baddeleyite-type HfO2, Cd-for-Hf substitution (Cd_Hf), charge -1, spin 1/2, about C1 symmetry, nucleus: O with 3 Hf at 2.13 to 2.20 Å and 1 Cd at 2.35 Å, 2.67 Å from the atom with the most spin | r2SCAN on HSE06 geometries (remark: this charge is never the stable one; in a test radical the isotropic part was over 25% off the all-electron value) | isotropic ¹⁷O HFCC: -5.05 MHz | ¹⁷O anisotropic HFCC A_aniso (A∥ = A_iso + 2A_aniso): -5.87 MHz